| crystal | symmetry | case | functional | remark | result |
|---|---|---|---|---|---|
| Y2SiTe | R-3m | temperature: 300, mass of: Te, mass: 32.0 | Boltzmann equation in r²SCAN, with Te's mass set to 32 | without scattering by electrons; metallic, and in good metals electrons carry most of the heat; the lattice part leaves out scattering by electrons, so may be too high | lattice thermal conductivity along b at 300 K by the Boltzmann equation in r2SCAN, with one element's mass changed 15.12 W/(m K); lattice thermal conductivity along c at 300 K by the Boltzmann equation in r2SCAN, with one element's mass changed 11.26 W/(m K) |
| CoPt3O6 | Cmmm | temperature: 300, mass of: Co, mass: 236.0 | Boltzmann equation in r²SCAN, with Co's mass set to 236 | without scattering by spins | lattice thermal conductivity along b at 300 K by the Boltzmann equation in r2SCAN, with one element's mass changed 11.47 W/(m K); lattice thermal conductivity along c at 300 K by the Boltzmann equation in r2SCAN, with one element's mass changed 23.53 W/(m K) |
| GdS2 | P21/c | temperature: 300, mass of: Gd, mass: 32.1 | Boltzmann equation in r²SCAN, with Gd's mass set to 32.1 | without scattering by spins | lattice thermal conductivity along b at 300 K by the Boltzmann equation in r2SCAN, with one element's mass changed 4.90 W/(m K); lattice thermal conductivity along c at 300 K by the Boltzmann equation in r2SCAN, with one element's mass changed 4.27 W/(m K) |
| Cd3MnTe4 | I-42m | temperature: 300, mass of: Cd, mass: 24.3 | Boltzmann equation in r²SCAN, with Cd's mass set to 24.3 | without scattering by spins | lattice thermal conductivity along b at 300 K by the Boltzmann equation in r2SCAN, with one element's mass changed 8.66 W/(m K); lattice thermal conductivity along c at 300 K by the Boltzmann equation in r2SCAN, with one element's mass changed 8.44 W/(m K) |
| olivine-type Fe2SiSe4 | - | temperature: 300, grain: 50, mass of: Se, mass: 32.1 | Boltzmann equation in r²SCAN, with Se's mass set to 32.1 | without scattering by spins | lattice thermal conductivity along b at 300 K by the Boltzmann equation in r2SCAN, with one element's mass changed 2.40 W/(m K); lattice thermal conductivity along c at 300 K by the Boltzmann equation in r2SCAN, with one element's mass changed 3.00 W/(m K); mean lattice thermal conductivity in grains of 50 nm at 300 K by the Boltzmann equation in r2SCAN, with one element's mass changed 1.41 W/(m K) |
| BeZnGe2As4 | I-42m | temperature: 300, mass of: As, mass: 45.8 | Boltzmann equation in r²SCAN+rVV10, with As's mass set to 45.8 | without scattering by electrons | lattice thermal conductivity along b at 300 K by the Boltzmann equation in r2SCAN, with one element's mass changed 32.76 W/(m K); lattice thermal conductivity along c at 300 K by the Boltzmann equation in r2SCAN, with one element's mass changed 25.70 W/(m K) |
| Sc2SiS | I41/amd | temperature: 300, grain: 20, mass of: Si, mass: 128.0 | Boltzmann equation in r²SCAN+rVV10, with Si's mass set to 128 | without scattering by electrons; metallic, and in good metals electrons carry most of the heat; the lattice part leaves out scattering by electrons, so may be too high | lattice thermal conductivity along b at 300 K by the Boltzmann equation in r2SCAN, with one element's mass changed 25.63 W/(m K); lattice thermal conductivity along c at 300 K by the Boltzmann equation in r2SCAN, with one element's mass changed 11.97 W/(m K); mean lattice thermal conductivity in grains of 20 nm at 300 K by the Boltzmann equation in r2SCAN, with one element's mass changed 5.77 W/(m K) |
| LiCoSbO4 | Imma | temperature: 300, mass of: Sb, mass: 58.9 | Boltzmann equation in r²SCAN, with Sb's mass set to 58.9 | without scattering by spins | lattice thermal conductivity along b at 300 K by the Boltzmann equation in r2SCAN, with one element's mass changed 14.24 W/(m K); lattice thermal conductivity along c at 300 K by the Boltzmann equation in r2SCAN, with one element's mass changed 9.70 W/(m K) |